Task: estimate the MEAM (force field) result for FePd (R$\bar{3}$m) (at 1.5 GPa).
Answer: H − H(CsCl-type) -176.0 meV atom⁻¹